HSE06 ΔSCF on r2SCAN geometries run on underdense amorphous InGaZnO4 of density 5.24 g/cm³, Ga atom (with a share of the trapped electrons; neighbours O at 1.92, 2.01 and 2.09 Å; nearest metal Zn at 2.44 Å; 1.55 Å from the defect) at an O vacancy (charge 0; the missing O was bonded to 2 Ga and 1 Zn; nearest metals Zn at 1.5 Å, Ga at 1.5 Å, Ga at 2.6 Å, In at 3.3 Å and In at 3.8 Å) (remark: not checked against measurements; a learned potential made the glass; includes a lasting rearrangement of the glass) finished: core-level Ga 2p binding-energy shift (relative to its element's mean in the defect-free film) = -0.42 eV